Simulation summary

| Crystal | Space group | Functional | Magnetic moment [μB/atom] |
|---|---|---|---|
| C₁₁H₁₃Br₂N₃Ni | P-1 | r2SCAN+rVV10 | 0.0 |
| CuLuB₅O₁₀ | Ibam | r2SCAN meta-GGA | 0.1 |
| AmMoP₂O₈ | C2/m | r2SCAN+U | 0.0 |
| calcium vanadium antimonide CaV₃Sb₄ | Fmmm | r2SCAN meta-GGA | 0.0 |